Calculated properties

formula & case & method & remark & (+3/+2) charge transition level above the VBM of amorphous In$_2$O$_3$ [eV] \\
\hline
O vacancy decorated with 2 H atoms near the amorphous HfO$_2$/amorphous In$_2$O$_3$ interface & within non-crystalline In$_2$O$_3$, 0.6 Å from interface no. 1 & HSE & one site in one model; a metastable level; the glass itself may hold the carrier; the passivant doesn't stay bonded at the defect; this method missed its lab check & 1.25 \\